Within r2SCAN, CaHf3N4 (space group Cmmm, orthorhombic) is found to have a volume of 12 Å³/atom.